Within r2SCAN, Dy3InN in #221 is found to have a scattering efficiency of the strongest Raman line of 0 ×10⁻⁹ per cm per sr and a spectrally integrated Raman efficiency (all bands) of 0 ×10⁻⁹ per cm per sr. Within r2SCAN, Y3SnC in #221 is found to have a scattering efficiency of the strongest Raman line of 0 ×10⁻⁹ per cm per sr and a spectrally integrated Raman efficiency (all bands) of 0 ×10⁻⁹ per cm per sr. Cr3RhN in #221 was studied in r2SCAN, where its scattering efficiency of the strongest Raman line equals 0 ×10⁻⁹ per cm per sr and its spectrally integrated Raman efficiency (all bands) equals 0 ×10⁻⁹ per cm per sr. Within r2SCAN, rock-salt TaN is found to have a scattering efficiency of the strongest Raman line of 0 ×10⁻⁹ per cm per sr and a spectrally integrated Raman efficiency (all bands) of 0 ×10⁻⁹ per cm per sr.